When a pair made of H at an interstitial site and a B substitutional on Ga in GaAs (in its lowest form at each charge) is calculated with r²SCAN, the lowest principal value of the elastic dipole tensor for q = -1, E$_{F}$ = E$_{VBM}$ (positive = expansive) is -8.7 eV, the intermediate principal value of the elastic dipole tensor (positive = expansive) for charge state -1, Fermi level at the VBM is -8.7 eV and the highest principal component of the elastic dipole tensor, P$_{max}$ (charge state -1, Fermi level at the valence band maximum, positive for expansion of the host) is 0.9 eV.
When Zr at an interstitial site in CuAu-type InGaAs$_{2}$ (an ordered alloy, in the lowest form on its migration path) is calculated with r²SCAN (remark: not checked against measurements), the lowest principal value of the elastic dipole tensor for q = +2, E$_{F}$ = E$_{VBM}$ (positive = expansive) is 9.2 eV, the intermediate principal value of the elastic dipole tensor (positive = expansive) for charge state +2, Fermi level at the VBM is 15.7 eV and the highest principal component of the elastic dipole tensor, P$_{max}$ (charge state +2, Fermi level at the valence band maximum, positive for expansion of the host) is 18.0 eV.
When a Se substitutional on O in monoclinic HfO$_{2}$ (No. 14) (in its lowest form at each charge) is calculated with DD-r2SCAN (remark: not checked against measurements), the lowest principal value of the elastic dipole tensor for q = +2, E$_{F}$ = E$_{VBM}$ (positive = expansive) is 7.4 eV, the intermediate principal value of the elastic dipole tensor (positive = expansive) for charge state +2, Fermi level at the VBM is 13.7 eV and the highest principal component of the elastic dipole tensor, P$_{max}$ (charge state +2, Fermi level at the valence band maximum, positive for expansion of the host) is 23.2 eV.
When P at an interstitial site in β-Si$_{3}$N$_{4}$ (in the lowest form on its migration path) is calculated with HSE06 (remark: a rival form or path lies close; not checked against measurements), the lowest principal value of the elastic dipole tensor for q = +1, E$_{F}$ = E$_{VBM}$ (positive = expansive) is 2.7 eV, the intermediate principal value of the elastic dipole tensor (positive = expansive) for charge state +1, Fermi level at the VBM is 4.2 eV and the highest principal component of the elastic dipole tensor, P$_{max}$ (charge state +1, Fermi level at the valence band maximum, positive for expansion of the host) is 14.6 eV.
When a pair made of a vacancy on the Ti sublattice and a Cu substitutional on Ti in TiN (in the lowest form on its migration path) is calculated with PBEsol (remark: a rival form or path lies close; not checked against measurements), the lowest eigenvalue of the elastic dipole tensor (positive for lattice expansion) is -7.5 eV, the P$_{2}$, elastic dipole tensor eigenvalue with P$_{1}$ ≤ P$_{2}$ ≤ P$_{3}$ (positive for expansion) is -3.9 eV and the largest principal value of the elastic dipole tensor (positive for lattice expansion) is -3.9 eV.
We ran PBEsol on a pair made of a vacancy on the Si sublattice and a S substitutional on Si in 4H-SiC (in the lowest form on its migration path) (remark: a rival form or path lies close; not checked against measurements) and found that its lowest principal value of the elastic dipole tensor for q = -2, E$_{F}$ = E$_{VBM}$ (positive = expansive) is -10.1 eV, its intermediate principal value of the elastic dipole tensor (positive = expansive) for charge state -2, Fermi level at the VBM is -3.0 eV and its highest principal component of the elastic dipole tensor, P$_{max}$ (charge state -2, Fermi level at the valence band maximum, positive for expansion of the host) is 3.6 eV.
When a B substitutional on Mg in MgO (in its lowest form at each charge) is calculated with DD-r2SCAN (remark: the supercell may bias an open shell's anisotropy; not checked against measurements), the algebraically smallest eigenvalue of P$_{ij}$, the elastic dipole tensor, in the 0 charge state (positive if the crystal expands) is -0.7 eV, the intermediate eigenvalue of the elastic dipole tensor in charge state 0 (positive for lattice expansion) is -0.7 eV and the largest eigenvalue of the defect force-dipole tensor at charge 0 (positive when the defect expands the lattice) is 8.6 eV.
We ran r²SCAN on a pair made of a vacancy on the N sublattice and a Ge substitutional on Ga in GaN (in its lowest form at each charge) (remark: not checked against measurements) and found that its algebraically smallest eigenvalue of P$_{ij}$, the elastic dipole tensor, in the 0 charge state (positive if the crystal expands) is -8.6 eV, its intermediate eigenvalue of the elastic dipole tensor in charge state 0 (positive for lattice expansion) is -8.6 eV and its largest eigenvalue of the defect force-dipole tensor at charge 0 (positive when the defect expands the lattice) is 14.0 eV.
When vanadium at an interstitial site in Ge (in the lowest form on its migration path) is calculated with HSE06 (remark: a doubtful electronic state; the same calculation in r2SCAN missed its lab check), the lowest principal value of the elastic dipole tensor for q = +1, E$_{F}$ = E$_{VBM}$ (positive = expansive) is 4.6 eV, the intermediate principal value of the elastic dipole tensor (positive = expansive) for charge state +1, Fermi level at the VBM is 6.0 eV and the highest principal component of the elastic dipole tensor, P$_{max}$ (charge state +1, Fermi level at the valence band maximum, positive for expansion of the host) is 6.0 eV.
We ran DD-r2SCAN on a pair made of a vacancy on the Al sublattice and a Hf substitutional on Al in AlN (in its lowest form at each charge) (remark: not checked against measurements) and found that its algebraically smallest eigenvalue of P$_{ij}$, the elastic dipole tensor, in the 0 charge state (positive if the crystal expands) is 2.7 eV, its intermediate eigenvalue of the elastic dipole tensor in charge state 0 (positive for lattice expansion) is 19.6 eV and its largest eigenvalue of the defect force-dipole tensor at charge 0 (positive when the defect expands the lattice) is 19.7 eV.
When N on O's site next to interstitial H in cubic Y2O3 (Ia-3) (in its lowest form at each charge) is calculated with HSE06 (remark: not checked against measurements), the algebraically smallest eigenvalue of P$_{ij}$, the elastic dipole tensor, in the 0 charge state (positive if the crystal expands) is 0.6 eV, the intermediate eigenvalue of the elastic dipole tensor in charge state 0 (positive for lattice expansion) is 3.1 eV and the largest eigenvalue of the defect force-dipole tensor at charge 0 (positive when the defect expands the lattice) is 6.4 eV.
When H at an interstitial site in zircon-type HfSiO$_{4}$ (in the lowest form on its migration path) is calculated with r²SCAN (remark: not checked against measurements), the lowest principal value of the elastic dipole tensor for q = -1, E$_{F}$ = E$_{VBM}$ (positive = expansive) is -2.7 eV, the intermediate principal value of the elastic dipole tensor (positive = expansive) for charge state -1, Fermi level at the VBM is 4.4 eV and the highest principal component of the elastic dipole tensor, P$_{max}$ (charge state -1, Fermi level at the valence band maximum, positive for expansion of the host) is 13.6 eV.
We ran HSEsol on a pair made of a Si substitutional on Ga and a Li substitutional on Zn in InGaZnO$_{4}$ (No. 10) (with its cations ordered, in its lowest form at each charge) (remark: not checked against measurements) and found that its algebraically smallest eigenvalue of P$_{ij}$, the elastic dipole tensor, in the 0 charge state (positive if the crystal expands) is -9.5 eV, its intermediate eigenvalue of the elastic dipole tensor in charge state 0 (positive for lattice expansion) is -6.0 eV and its largest eigenvalue of the defect force-dipole tensor at charge 0 (positive when the defect expands the lattice) is -3.4 eV.
When interstitial Be in bixbyite In2O3 (Ia-3) (in the lowest form on its migration path) is calculated with PBEsol (remark: a rival form or path lies close; not checked against measurements), the lowest principal value of the elastic dipole tensor for q = +2, E$_{F}$ = E$_{VBM}$ (positive = expansive) is 10.3 eV, the intermediate principal value of the elastic dipole tensor (positive = expansive) for charge state +2, Fermi level at the VBM is 10.8 eV and the highest principal component of the elastic dipole tensor, P$_{max}$ (charge state +2, Fermi level at the valence band maximum, positive for expansion of the host) is 14.4 eV.
When Br at an interstitial site in alpha-Al$_{2}$O$_{3}$ (No. 167) (in the lowest form on its migration path) is calculated with PBEsol (remark: not checked against measurements), the lowest principal value of the elastic dipole tensor for q = -1, E$_{F}$ = E$_{VBM}$ (positive = expansive) is 24.9 eV, the intermediate principal value of the elastic dipole tensor (positive = expansive) for charge state -1, Fermi level at the VBM is 41.5 eV and the highest principal component of the elastic dipole tensor, P$_{max}$ (charge state -1, Fermi level at the valence band maximum, positive for expansion of the host) is 55.4 eV.
We ran PBEsol on Li on Ti's site in C54 TiSi2 (Fddd) (remark: not checked against measurements) and found that its lowest eigenvalue of the elastic dipole tensor (positive for lattice expansion) is -2.2 eV, its P$_{2}$, elastic dipole tensor eigenvalue with P$_{1}$ ≤ P$_{2}$ ≤ P$_{3}$ (positive for expansion) is 0.7 eV and its largest principal value of the elastic dipole tensor (positive for lattice expansion) is 3.8 eV.
When Cr on Zr's site in monoclinic ZrO2 (P21/c) (in its lowest form at each charge) is calculated with DD-r2SCAN (remark: the supercell may bias an open shell's anisotropy; not checked against measurements), the lowest principal value of the elastic dipole tensor for q = -2, E$_{F}$ = E$_{VBM}$ (positive = expansive) is -0.5 eV, the intermediate principal value of the elastic dipole tensor (positive = expansive) for charge state -2, Fermi level at the VBM is 4.4 eV and the highest principal component of the elastic dipole tensor, P$_{max}$ (charge state -2, Fermi level at the valence band maximum, positive for expansion of the host) is 10.4 eV.
When C on N's site next to interstitial H in BN (F-43m) (in its lowest form at each charge) is calculated with r²SCAN (remark: the pair may not be bound; not checked against measurements), the lowest principal value of the elastic dipole tensor for q = -2, E$_{F}$ = E$_{VBM}$ (positive = expansive) is 15.4 eV, the intermediate principal value of the elastic dipole tensor (positive = expansive) for charge state -2, Fermi level at the VBM is 16.5 eV and the highest principal component of the elastic dipole tensor, P$_{max}$ (charge state -2, Fermi level at the valence band maximum, positive for expansion of the host) is 21.2 eV.
When a pair made of H at an interstitial site and a vacancy on the As sublattice in cubic BAs (in its lowest form at each charge) is calculated with DD-r2SCAN (remark: not checked against measurements), the lowest principal value of the elastic dipole tensor for q = +1, E$_{F}$ = E$_{VBM}$ (positive = expansive) is 1.7 eV, the intermediate principal value of the elastic dipole tensor (positive = expansive) for charge state +1, Fermi level at the VBM is 1.7 eV and the highest principal component of the elastic dipole tensor, P$_{max}$ (charge state +1, Fermi level at the valence band maximum, positive for expansion of the host) is 5.3 eV.
When a pair made of a vacancy on the N sublattice and antisite O on the N sublattice in Si$_{2}$N$_{2}$O (No. 36) (in its lowest form at each charge) is calculated with DD-r2SCAN (remark: not checked against measurements), the algebraically smallest eigenvalue of P$_{ij}$, the elastic dipole tensor, in the 0 charge state (positive if the crystal expands) is -21.6 eV, the intermediate eigenvalue of the elastic dipole tensor in charge state 0 (positive for lattice expansion) is 0.4 eV and the largest eigenvalue of the defect force-dipole tensor at charge 0 (positive when the defect expands the lattice) is 13.1 eV.
We ran HSE06 on a S substitutional on O in HfZrO$_{4}$ (No. 7) (an ordered alloy, in its lowest form at each charge) (remark: the supercell may bias an open shell's anisotropy; not checked against measurements) and found that its lowest principal value of the elastic dipole tensor for q = -1, E$_{F}$ = E$_{VBM}$ (positive = expansive) is 5.8 eV, its intermediate principal value of the elastic dipole tensor (positive = expansive) for charge state -1, Fermi level at the VBM is 16.6 eV and its highest principal component of the elastic dipole tensor, P$_{max}$ (charge state -1, Fermi level at the valence band maximum, positive for expansion of the host) is 26.0 eV.
When C on O's site next to a vacancy of O in beta-Ga2O3 (C2/m) (in its lowest form at each charge) is calculated with r²SCAN (remark: not checked against measurements), the lowest principal value of the elastic dipole tensor for q = -2, E$_{F}$ = E$_{VBM}$ (positive = expansive) is 2.5 eV, the intermediate principal value of the elastic dipole tensor (positive = expansive) for charge state -2, Fermi level at the VBM is 9.9 eV and the highest principal component of the elastic dipole tensor, P$_{max}$ (charge state -2, Fermi level at the valence band maximum, positive for expansion of the host) is 14.8 eV.
When P at an interstitial site in CaF$_{2}$ (No. 225) (in the lowest form on its migration path) is calculated with HSE06 (remark: a rival form or path lies close; not checked against measurements), the lowest principal value of the elastic dipole tensor for q = -1, E$_{F}$ = E$_{VBM}$ (positive = expansive) is 16.1 eV, the intermediate principal value of the elastic dipole tensor (positive = expansive) for charge state -1, Fermi level at the VBM is 19.7 eV and the highest principal component of the elastic dipole tensor, P$_{max}$ (charge state -1, Fermi level at the valence band maximum, positive for expansion of the host) is 24.1 eV.
We ran HSE06 on a pair made of a vacancy on the Ga sublattice and a Ti substitutional on Ga in GaP (in the lowest form on its migration path) (remark: not checked against measurements) and found that its lowest principal value of the elastic dipole tensor for q = -2, E$_{F}$ = E$_{VBM}$ (positive = expansive) is -5.7 eV, its intermediate principal value of the elastic dipole tensor (positive = expansive) for charge state -2, Fermi level at the VBM is -3.7 eV and its highest principal component of the elastic dipole tensor, P$_{max}$ (charge state -2, Fermi level at the valence band maximum, positive for expansion of the host) is -2.5 eV.
When a pair made of Na at an interstitial site and Zn on a lattice site in Si (in its lowest form at each charge) is calculated with DD-r2SCAN, the algebraically smallest eigenvalue of P$_{ij}$, the elastic dipole tensor, in the 0 charge state (positive if the crystal expands) is 5.9 eV, the intermediate eigenvalue of the elastic dipole tensor in charge state 0 (positive for lattice expansion) is 12.1 eV and the largest eigenvalue of the defect force-dipole tensor at charge 0 (positive when the defect expands the lattice) is 12.8 eV.
When Cu on Zn's site next to a vacancy of O in wurtzite ZnO (P63mc) (in its lowest form at each charge) is calculated with r²SCAN (remark: not checked against measurements), the lowest principal value of the elastic dipole tensor for q = +2, E$_{F}$ = E$_{VBM}$ (positive = expansive) is 8.6 eV, the intermediate principal value of the elastic dipole tensor (positive = expansive) for charge state +2, Fermi level at the VBM is 13.7 eV and the highest principal component of the elastic dipole tensor, P$_{max}$ (charge state +2, Fermi level at the valence band maximum, positive for expansion of the host) is 15.3 eV.
When a pair made of O on a lattice site and O on a lattice site in cubic diamond (C) (in its lowest form at each charge) is calculated with HSE06 (remark: the spin is unsure), the algebraically smallest eigenvalue of P$_{ij}$, the elastic dipole tensor, in the 0 charge state (positive if the crystal expands) is -8.2 eV, the intermediate eigenvalue of the elastic dipole tensor in charge state 0 (positive for lattice expansion) is 18.9 eV and the largest eigenvalue of the defect force-dipole tensor at charge 0 (positive when the defect expands the lattice) is 41.8 eV.
We ran RPBE on a Mn substitutional on Ni in MnP-type NiSi (remark: not checked against measurements) and found that its lowest eigenvalue of the elastic dipole tensor (positive for lattice expansion) is -1.5 eV, its P$_{2}$, elastic dipole tensor eigenvalue with P$_{1}$ ≤ P$_{2}$ ≤ P$_{3}$ (positive for expansion) is 0.2 eV and its largest principal value of the elastic dipole tensor (positive for lattice expansion) is 3.2 eV.